{"compound": "the 180° domain wall on (010) in polar orthorhombic (Pca21) Hf0.5Zr0.5O2", "system": "with the tetragonal pattern kept and the polar layers in register, cations ordered in planes that alternate along c, at -2% biaxial strain across the polar axis", "method": "r²SCAN+rVV10", "remark": "not checked against measurements", "γDW [mJ/m²]": 431.6, "Em of the whole wall for one step, with O retained in its cation tetrahedron [mJ/m²]": 35.3, "threshold field Eth for barrierless rigid DW displacement at 0 K, O ions remaining in their cation tetrahedra [MV/cm]": 2.8, "polarization step across the wall, oxygen staying in its cation tetrahedron [μC/cm²]": 120.7, "expansion perpendicular to the domain wall [pm]": 10}
{"compound": "180-degree domain wall lying in (010) in ferroelectric Pca21 ZrO2", "system": "with the tetragonal pattern reversed and the polar layers in register, which is locally Pbca, at +2% biaxial strain across the polar axis", "method": "r²SCAN+rVV10", "remark": "not checked against measurements", "γDW [mJ/m²]": 25.7, "barrier for the whole wall to move one step with oxygen crossing the cation plane [mJ/m²]": 208.6, "field that removes the barrier for the whole wall to move at 0 K (with oxygen crossing the cation plane) [MV/cm]": 12, "polarization change across the domain wall, with oxygen crossing the cation plane [μC/cm²]": 139.9, "expansion perpendicular to the domain wall [pm]": -4}